Calculated properties

inward diffusion of F at the Pd(111) surface, the most weakly bound atom of an adsorbed layer of 10.1 F atoms/nm² (6 per cell), with the others left on the surface, from its most stable site on the surface to that up to 2.15 Å deep by BEEF-vdW on rescaled rev-vdW-DF2 geometries (remark: not checked against measurements; metastable, as a structure with a displaced host atom lies lower; the saddle leads to a state with a displaced host atom; not the effective barrier, as the route passes a lower minimum that would trap the atom) => energy of the saddle point relative to the starting site (without zero-point energy) 0.25 eV
B atom occupying an Ti site in amorphous Ti38B25N37, averaged over the different sites by RPBE on r²SCAN geometries (remark: not checked against measurements; a learned potential made the glass; some hops don't start from their lowest state; some hops differ from the host atom's; sites were chosen for an easy hop of the host's atom) => binding energy to a neighbouring Ti vacancy (positive if they attract) 0.40 eV, activation energy of the vacancy hop relative to Ti's own (barrier difference less binding) -0.52 eV
surface obtained from bare a-Al2O3 by exchanging 0.9 O per nm² for 2 Br apiece, reaction O(surface) + Br2(g) → 2 Br(surface) + 1/2 O2(g), periodic surface cell, 1.11 nm² in area by rev-vdW-DF2//r²SCAN+rVV10 (remark: not checked against measurements; a rebuilt layer, which a real surface needn't reach; one patch of a glass that a learned potential made) => mean reaction energy (from zero up to this coverage) -0.45 eV
baddeleyite-type hafnium dioxide, H_i-Ti_Hf, total magnetization (μB): 1 for q = -2, 2 for q = -3 by r²SCAN (remark: the pair isn't bound at some charges; one charge would lose its carrier to a band; such barriers missed their lab check, and real ones can be far lower) => classical capture barrier from the configuration-coordinate curves (electron capture at charge -2) 0.22 eV
amorphous In-Ga oxide (In:Ga = 1:2), Ga atom (bonded to 5 O; 3.35 Å from the defect) at an O vacancy (charge +2; the missing O was bonded to 1 In and 2 Ga; nearest metals Ga at 2.1 Å, Ga at 2.2 Å, In at 2.9 Å, In at 3.3 Å and Ga at 3.4 Å) by LAK on r²SCAN geometries (remark: such values missed their lab check; a learned potential made the glass) => quadrupole coupling C_Q of ⁷¹Ga -29.1 MHz
amorphous Ga-Zn oxide (Ga:Zn = 1:2), O atom (bonded to 2 Ga and 2 Zn; 3.40 Å from the defect) at an O vacancy holding two H (charge +2; as one H on metal and a hydroxyl; the missing O was bonded to 2 Ga and 1 Zn; nearest metals Ga at 1.9 Å, Ga at 1.9 Å, Ga at 2.9 Å, Zn at 3.0 Å and Zn at 3.3 Å) by r²SCAN (remark: such values missed their lab check; a learned potential made the glass) => quadrupole coupling C_Q of ¹⁷O -2.28 MHz, field-gradient asymmetry η 0.73
amorphous Si3N4 with 4.3 NH2 and 4.3 NH per nm², etch step (*N)2(*NH)SiF + H2O(g) → (*N)2SiF(OH)···*NH2 (H2O adding across the Si-N back bond (to *NH)), at the Si that starts bonded to F at 1.61, N at 1.70, N at 1.78 and N at 1.82 Å, 1.16 nm² cell by r²SCAN+rVV10 (remark: one patch of a glass that a learned potential made; one site of one small amorphous model; the surface is metastable, as it has a lower form) => Si-O distance at the transition state (a bond that the reaction forms) 1.92 Å, N-H distance at the transition state (a bond that the reaction forms) 1.27 Å, O-H distance at the transition state (a bond that the reaction breaks) 1.24 Å, lower bound on the transition state's imaginary frequency 1213 cm-1
diffusion of the pair of substitutional S and a vacancy on Si sites along the coincidence interface of tetragonal MoSi2(110) with Ti(0001), 4:9 coincidence cell, rotation angle 0.1°, Ti strained by 2.8% and 2.5% by GGA-PBEsol (remark: the same calculation in r2SCAN missed its lab check; an idealized interface) => segregation energy from the same defect in bulk MoSi2 (negative if bound) -2.17 eV
aqueous-phase Hf–O bond scission by HF + H3O⁺ in the HfO2 model cluster HfF3-OHf(OH)3, 3 more waters included explicitly, 1 mol dm⁻³ etchant with its components already associated, metal first takes up the new ligand by ωB97M-V/C-PCM//B3LYP-D4 (remark: this method missed its lab check; a structure keeps a stray imaginary mode; includes the metal's uptake of water; the metal may hold too few waters; forms with a further bridge, which can be much lower, were left out) => Gibbs energy of the reactant complex relative to the separated reactants (25 °C) -197.6 kJ/mol
thermally activated ALD of ruthenium on Ru(10-15) using Ru(η5-C5H4Et)(η5-2,4-Me2C5H5)/O2 cycles, doses: 10 Pa for 2 s then 100 Pa for 10 s, with 5 s purges, dmpd: 2,4-dimethylpentadienyl by a mean-field microkinetic model on rev-vdW-DF2 (worse than guessing on published processes) (remark: this model missed its lab check; every site acts as a step edge in the model; the precursor already loosens a ligand as it lands; the model has no sink for the precursor's carbon, so any that stays limits growth; saturation is unsure, as dense layers rebuild the surface; the precursor may go on decomposing, so the real window may end far lower; the film may be impure) => lowest temperature of the ALD window (scanned from 50 to 400 °C) 175 °C
SiH3SiH2SiH2 adsorbed on the mixed nickel/silicon-terminated (111) face of NiSi already covered with 8.6 CO species per square nanometer, slab area 1.16 × 10⁻¹⁴ cm² per cell by r²SCAN+rVV10//rev-vdW-DF2 (remark: the same calculation in rev-vdW-DF2 missed its lab check on clean surfaces; the surface itself rearranges; the layer rearranges into a higher form than its reference, and a lower one may exist) => formation energy (against SiH4(g) and H2(g)) -0.35 eV, change in adsorption energy from the clean surface (positive if weaker) 0.82 eV
gas-phase dissociative electron attachment e⁻ + GaMe3(py) → GaMe2(py)⁻ + CH3, py: pyridine by r²SCAN-D4//ωB97X-D3(BJ) (remark: not checked against measurements; a ground state's spin is unsure) => thermochemical threshold energy at 0 K 2.22 eV
Bi3SbTe6 [R-3m, rhombohedral], point defect Ge_Te, at the 6c position of the ordered alloy, a site surrounded by 3 Bi at 3.07 Å on average, with chemical potentials set to their elemental values by r²SCAN+rVV10 with HSE06 band edges (remark: not checked against measurements) => formation energy with Fermi level in mid gap 1.70 eV, most stable charge with Fermi level in mid gap -2 e
wurtzite aluminum nitride, O_N-Li_Al, charge +1, spin 1, about Cs symmetry, nucleus: N with 3 Al at 1.86 Å and 1 Li at 1.98 Å, 3.28 Å from the atom with the most spin by r²SCAN on HSE06 geometries (remark: in a test radical the isotropic part was over 25% off the all-electron value) => isotropic ¹⁴N hyperfine coupling a 7.47 MHz, axial ¹⁴N hyperfine coupling b (A∥ = a + 2b) 3.89 MHz
OH-terminated monoclinic ZrO2(001) (7.5 bridging OH nm⁻²), band of the Zr-O stretch of O bonded to Mo and Zr (one mode per cell) at the reacting site after the step O-H* + MoO2Cl2 → O-MoO2Cl* + HCl, computational cell 1.1 nm² in area by r²SCAN+rVV10 (remark: the product may have lower forms; less sure, as it couples to atoms that were held) => share of the named motion in the band 32 %
single interstitial Y atom in a-Cu50Ta50, starting positions at the largest voids, after relaxation, mean over sites by RPBE on r²SCAN geometries (remark: not checked against measurements; a learned potential made the glass) => solution energy (against bulk Y) 0.75 eV
Ce-doped polar orthorhombic HfO2 (Pca2₁) with Ce on 12.5% of cation sites, (001)-oriented film at -2% biaxial strain, single Hf28Ce4O64 special quasirandom structure, lowest unconstrained polarization-switching path found for 32 formula units by HSE06 on r²SCAN+rVV10 geometries (remark: not checked against measurements) => switching barrier 45.1 meV per formula unit
dinickel silicide [Pnma, orthorhombic], point defect Co_Si by r²SCAN => Bader charge of Co 0.27 e, magnetic moment of Co 1.95 μB, relaxation volume 0.7 Å³, shortest Co-Ni distance 2.36 Å, shortest Co-Si distance 2.93 Å
cleavage of the Si–N bond in the cluster model Si(OSiH3)3–NHSiH3 of silicon oxynitride by HF2⁻ and NH4⁺ in water, 3 additional explicit water molecules, 1 M preassociated etchant, associative pathway by ωB97M-V/SMD//B3LYP-D4 (remark: this method missed its lab check) => Gibbs energy of the reactant complex relative to the separated reactants (25 °C) 32.0 kJ/mol, Gibbs energy of the first transition state relative to the separated reactants (Si-F forms and H transfer, 25 °C) 50.4 kJ/mol, Gibbs energy of the first intermediate relative to the separated reactants (adduct, 25 °C) 32.8 kJ/mol, Gibbs energy of the second transition state relative to the separated reactants (H transfer, 25 °C) 51.8 kJ/mol, Gibbs energy of the second intermediate relative to the separated reactants (adduct, 25 °C) 6.5 kJ/mol, Gibbs energy of the third transition state relative to the separated reactants (Si-N breaks, 25 °C) 22.4 kJ/mol
H interstitial in amorphous In-Ga-Sn-O (In:Ga:Sn = 4:1:1), 155-atom model no. 4, E_F = E_CBM, chemical potential from ½H2 by r²SCAN (remark: a learned potential made the glass; the activation energy is too high, to judge by measurements on In-Ga-Zn oxides) => lowest formation energy plus long-range migration barrier (charge +1) -0.23 eV
H interstitial in an amorphous Sn-Zn mixed oxide (Sn:Zn = 1:1 by moles of metal), S4 (155-atom structural model) by HISS (remark: a learned potential made the glass; not checked against measurements) => transition level below conduction band (+1/-1, between each charge's most stable site, counting only the hydride at -1) -0.80 eV, transition level below conduction band (+1/-1, between each charge's most stable site) -0.04 eV
the second intermediate in the aqueous cleavage of the Si-O bond of SiF3-OSi(OH)3 (a cluster model of SiO2) by HF2⁻, no further explicit waters, etchant at 1 mol/L, associative path; at this point: adduct by B3LYP-D4/C-PCM => Si-O distance (bond to the leaving group) 2.068 Å
amorphous In-Zn oxide (In:Zn = 1:2), O atom (neighbours Zn at 2.03 Å (which has 4 O), Zn at 2.06 Å (4 O), Zn at 2.11 Å (5 O), In at 2.38 Å (6 O)), defect-free, quenched sample 1, 1 eV broadening, energy scale calibrated to ZnO's measured peak by r²SCAN with half a core hole (remark: such values missed their lab check; a learned potential made the glass) => onset of the O K-edge absorption (where the cross-section reaches 0.25 Mb) 531.16 eV, centroid of the O K-edge absorption (over 528 to 548 eV) 537.90 eV, peak energy of the O K-edge absorption (1st of 3 peaks) 534.3 eV, peak energy of the O K-edge absorption (2nd of 3 peaks) 536.8 eV, peak energy of the O K-edge absorption (3rd of 3 peaks) 544.4 eV
amorphous In-Ga-Zn-O (In:Ga:Zn = 1:1:2), In atom (bonded to 5 O; 2.26 Å from the defect) at an O vacancy (charge +2; the missing O was bonded to 2 In and 2 Zn; nearest metals Zn at 1.8 Å, In at 2.3 Å, In at 2.3 Å, Zn at 2.8 Å and Ga at 3.3 Å) by r²SCAN (remark: not checked against measurements; a learned potential made the glass; without the cell's charged background, about 0.2 eV higher per unit of positive charge; with the core hole its sign may differ) => initial-state In 1s binding-energy shift (relative to its element's mean in the defect-free film) 0.31 eV, initial-state In 1s binding-energy shift (relative to the same atom without the defect) -0.02 eV
a-InZnO (In:Zn = 1:1), O atom (bonded to 2 In and 2 Zn; 2.79 Å from the defect) at interstitial H (charge -1; as H on metal; nearest metals Zn at 1.7 Å, Zn at 1.7 Å, Zn at 2.1 Å, In at 3.4 Å and Zn at 3.5 Å) by LAK on r²SCAN geometries (remark: such values missed their lab check; a learned potential made the glass; usually not the lowest form at this charge; includes a lasting rearrangement of the glass) => quadrupole coupling C_Q of ¹⁷O 3.21 MHz
a-GaZnO (Ga:Zn = 2:1), Ga atom (bonded to 4 O; 3.61 Å from the defect) at an O vacancy with one H 3.4 Å away (charge +1; as H on metal; the missing O was bonded to 2 Ga and 1 Zn; the metals nearest to the vacant site are Ga at 1.7 Å, Ga at 2.0 Å, Zn at 2.1 Å, Ga at 3.3 Å and Zn at 3.4 Å) by r²SCAN (remark: such values missed their lab check; a learned potential made the glass; the sign means little, as η is near 1) => quadrupole coupling C_Q of ⁷¹Ga 9.5 MHz, field-gradient asymmetry η 0.93
GeSe (amorphous), reaction Ge-Ge + H2O → Ge-OH + H-Ge of one molecule with one Ge-Ge bond, at one 2.65 Å bond picked for a low transition state, with the attacked Ge bonded to 2 Se and 2 Ge, and the leaving Ge to 2 Se and 2 Ge at angles of 99°, 108° and 140° to the bond, with the molecule beside it, before it reacts by r²SCAN+rVV10 (remark: a learned potential made the glass) => Bader charge of the attacked Ge 0.47 e, Bader charge of the leaving Ge 0.40 e, Bader charge of the molecule's O -1.27 e, Bader charge of the transferred H 0.60 e
transfer of one chlorine atom from Al(CH3)2Cl* to the surface, leaving Al(CH3)2*, on CoAl(110) (Al/Co-terminated, 3.3 preadsorbed PF3/nm²), slab area 0.91 × 10⁻¹⁴ cm² per cell by harmonic transition-state theory on r²SCAN+rVV10//rev-vdW-DF2 (remark: the same calculation in rev-vdW-DF2 missed its lab check on clean surfaces' barriers; the energy of spin polarization is rev-vdW-DF2's; the saddle is mainly another motion than the bond's breaking; the slab's lower magnetic state isn't used; may be too fast, as any rise to the separated fragments isn't counted) => log10 of the reaction probability per collision from the gas (300 °C, if the layer doesn't block it) 0.0
P-4m2 phase of InAlP2 in which beryllium substitutes for 12.5% of the aluminum atoms (1.4×10²¹ dopants per cm³), ordered alloy, periodically repeated neutral dopants, lattice constants fixed at the undoped r2SCAN values, no SOC by r²SCAN (remark: not checked against measurements) => Fermi level below the valence band edge 0.294 eV, Fermi level below the conduction band edge 2.206 eV
a 4-atom Re cluster on bare rutile TiO2(110), lowest form found, unreacted with the surface by rev-vdW-DF2 (remark: the same calculation in r2SCAN+rVV10 missed its lab check; rests on an intact structure that is metastable against reacting with the surface; depends on the slab's thickness) => binding energy per atom against isolated adatoms (positive if bound) 2.01 eV, energy to detach one atom as an isolated adatom 2.72 eV, energy per atom relative to the bulk metal 2.86 eV, binding energy per atom against free atoms (positive if bound) 5.22 eV, energy to split into adsorbed clusters of 2 and 2 atoms 2.65 eV
amorphous In-Ga-Zn-O (In:Ga:Zn = 1:3:6), In atom (bonded to 6 O; 3.46 Å from the defect) at interstitial H (charge +1; as a hydroxyl; nearest metals Ga at 2.4 Å, Ga at 2.5 Å, Zn at 2.6 Å, Zn at 2.7 Å and Ga at 2.9 Å) by r²SCAN (remark: such values missed their lab check, which had only other elements; a learned potential made the glass) => quadrupole coupling C_Q of ¹¹⁵In 222 MHz, field-gradient asymmetry η 0.82
O vacancy with added H and OH near the interface of SiO2 on Si0.5Ge0.5(001) strained to Si, distance from interface 1 into the Si0.5Ge0.5: 0.3 Å by HSE (remark: one site in one model; a lower structure may be missing; not checked against measurements) => passivation reaction energy (negative if exothermic) exchanging atoms with H2 molecules and O2 molecules (Fermi level at mid-gap of Si0.5Ge0.5) -3.78 eV, passivation reaction energy (negative if exothermic) from H2O (Fermi level at mid-gap of Si0.5Ge0.5) -1.17 eV